Calculated properties

compound & symmetry & system & theory & remark & net magnetic moment [μB/atom] & observed \\
\hline
Mn$_4$RhPdNi$_2$ & #65 & at 10 GPa & r2SCAN meta-GGA & - & 1.93 & - \\
LaScPtFeZn$_4$ & #38 & - & HSE06 hybrid DFT & - & 0.34 & - \\
Fe$_4$Co$_3$PdB$_4$ & #38 & +3.6% shear strain between [100] and [010] & BEEF-vdW & - & 0.87 & - \\
NiO & Pm-3m & - & SCAN+rVV10 & not the ground state & 1.00 & - \\
CrV$_2$CN$_2$ & #139 & on the lattice of CrNb2CN2 & optB88-vdW & doubtful & 0.28 & - \\
LiMnPO$_5$ & #2 & - & DFT (PBEsol) & - & 0.00 & - \\
FeNi$_2$B & #62 & +1.5% biaxial strain in the (001) plane, other dimensions held & DFT-LDA & - & 0.68 & - \\
Fe$_2$ScO & #141 & on the lattice of Fe2InO & r2SCAN meta-GGA & - & 0.00 & - \\
MnRuZn$_4$ & #71 & - & r2SCAN meta-GGA & not the ground state & 0.68 & - \\
KRbCd$_2$Ru$_2$Cl$_{12}$ & #5 & - & DFT (PBEsol) & - & 0.11 & - \\
Ni$_5$Ge & #12 & - & DFT (PBEsol) & - & 0.08 & - \\
NiCo$_6$Ag & #123 & at 3 GPa & HSE06 hybrid DFT & doubtful: the cell isn't fully relaxed & 1.58 & - \\
gadolinium sesquioxide & #194 & - & LDA+U & - & 2.80 & - \\
GdSCl & #129 & - & DFT (PBEsol) & - & 2.33 & - \\
TiV$_2$SnS$_8$ & #10 & - & r²SCAN+D3(BJ) & - & 0.17 & - \\
MnCo$_3$Ga$_2$ & #164 & at 3 GPa & DFT (PBEsol) & - & 0.71 & - \\
antiperovskite Fe$_3$CuN & - & - & r²SCAN+SOC & - & 1.60 & - \\
Mn2Pt3 & I4/mmm & - & WC & not the ground state & 1.72 & - \\
Mg$_2$GdPt$_9$ & #166 & - & DFT (PBEsol) & - & 0.58 & - \\
Ni$_9$InSn$_2$ & #123 & - & DFT (PBEsol) & - & 0.03 & - \\
Co1 Mn1 Nb1 Si2 & I$\bar{4}$m2 & - & HSE06 hybrid DFT & not the ground state & 0.99 & - \\
SmGd$_2$AlN & #123 & - & LDA (VWN) & - & 4.02 & - \\
Ta$_3$Cr$_3$C$_2$N$_4$ & #156 & - & PBEsol+SOC & - & 0.52 & - \\
Gd$_2$S$_2$Te & #164 & - & DFT (PBEsol) & - & 2.80 & - \\
WCo2 & Fd-3m & spins ferromagnetic & r2SCAN meta-GGA & - & 1.14 & - \\
Cs$_2$NiRhS$_4$ & #13 & -2% uniaxial strain along [010] & r2SCAN meta-GGA & - & 0.12 & - \\
Ti$_2$TaMoCo$_{12}$ & #42 & - & DFT (PBEsol) & - & 0.47 & - \\
V2FePt5 & P-4m2 & - & DFT (PBEsol) & doubtful & 0.13 & - \\
KRuBi$_2$O$_6$ & #146 & -3.6% biaxial strain in the (0001) plane, other dimensions held & HSE06 hybrid DFT & - & 0.30 & - \\
Cr2NiAg & P4/mmm & on the lattice of Cr2NiCu & DFT-LDA & - & 0.00 & - \\
Cr7Ir & P4/mmm & - & r2SCAN meta-GGA & doubtful & 0.38 & - \\
Cu2Sb-type MnAlGe & P4/nmm & +0.5% uniaxial strain along [100] & optB88-vdW & - & 0.58 & unstrained MnAlGe (Cu2Sb type, P4/nmm): saturation moment per atom = 0.567 μB \\